- α-cristobalite SiO2(101) with 4.9 single silanols per nm², reaction O-AlMe(OiPr)* + OH → O-Al(OH)(OiPr)* + Me (ligand's substitution by a radical; following O-H* + AlMe2(OiPr) → O-AlMe(OiPr)* + CH4; the grafted Al is bonded to one O and one OH of the surface), 1.63 nm² cell: ωB97M-V//r2SCAN+rVV10 (remark: not checked against measurements; a barrierless path may exist; an electron probably moves on adsorption; the saddle may be that of another motion; the surface has already gained unpaired spins) forward reaction barrier from the adsorbed state 0.30 eV